DFT results

According to r2SCAN-D4/SMD//B3LYP-D4, hydrolytic cleavage of the indium–phosphorus bond of the InP model compound In(OH)2(H2O)-PH2 by H2O in an aqueous medium (6 extra explicit H2O, pure water, hydrolysis reaction) (remark: this method missed its lab check; includes the metal's uptake of water; the metal may hold too few waters) has a Gibbs free energy of association of the separated reactants into the reactant complex at 25 °C of -32.4 kJ mol⁻¹, a G(TS1) − G(separated reactants) for H transfer at 25 °C of 51.8 kJ mol⁻¹, a ΔG of INT relative to isolated reactants at 25 °C (bond uncleaved, no new non-water ligand on the metal) of 2.0 kJ mol⁻¹ and a relative Gibbs energy of the post-reaction complex (25 °C, separated reactants as zero) of 0.9 kJ mol⁻¹. According to LC-ωPBE-D3(BJ)/SMD//B3LYP-D4, the oxidative attack of peracetic acid on the Si–Sn bond of SiH3–SnH3 (a cluster mimicking SiGeSn) in aqueous medium (microsolvated by 3 additional H2O, c(etchant) = 1 mol/L, oxidation in multiple steps) (remark: this method missed its lab check) has a Gibbs free energy of association of the separated reactants into the reactant complex at 25 °C of 22.7 kJ mol⁻¹, a ΔG of the adduct intermediate with respect to the separate reactants at 25 °C of 99.7 kJ mol⁻¹, a free energy of the second transition state (formation of the Sn-O bond, cleavage of the Si-Sn and O-O bonds and hydrogen transfer) with respect to the isolated reactants at 25 °C of 115.2 kJ mol⁻¹ and a relative Gibbs energy of the post-reaction complex (25 °C, separated reactants as zero) of -404.2 kJ mol⁻¹. At the r2SCAN-D4/SMD//B3LYP-D4 level, the aqueous oxidation of the Si-H bond of Si(OH)3-H by peracetic acid with HF (+3 explicit H2O, [preassociated etchant] = 1 M, stepwise oxidation) (remark: this method missed its lab check) shows a Gibbs free energy of association of the separated reactants into the reactant complex at 25 °C of 8.0 kJ mol⁻¹, a free energy of activation from the separated reactants to the first transition state at 25 °C (Si–O bond formation with 2 hydrogen transfers) of 53.4 kJ mol⁻¹, a ΔG of the adduct intermediate with respect to the separate reactants at 25 °C of 47.0 kJ mol⁻¹, a Gibbs free energy of TS2 (H–O bond formation, Si–H and O–O bond cleavage) relative to the separated reactants at 25 °C of 47.5 kJ mol⁻¹ and a relative Gibbs energy of the post-reaction complex (25 °C, separated reactants as zero) of -455.7 kJ mol⁻¹. At the PBE0-D3(BJ)/SMD//B3LYP-D4 level, the aqueous cleavage of the Si-O bond of Si(C(CH3)3)(CH3)2-OSiH3 (a cluster model of a silylated oxide or low-k film) by F⁻ (extra explicit waters: 3, etchant: 1 M, mechanism: associative) (remark: this method missed its lab check) shows a Gibbs free energy of association of the separated reactants into the reactant complex at 25 °C of 34.7 kJ mol⁻¹, a Gibbs free energy change at 25 °C from the separated reactants to transition state 1 (Si-F bond-forming step) of 109.0 kJ mol⁻¹, a ΔG of the adduct intermediate with respect to the separate reactants at 25 °C of 107.6 kJ mol⁻¹, a Gibbs energy of the Si–O cleavage transition state (TS2) at 25 °C measured from the reactants at infinite separation of 116.1 kJ mol⁻¹ and a relative Gibbs energy of the post-reaction complex (25 °C, separated reactants as zero) of 54.2 kJ mol⁻¹.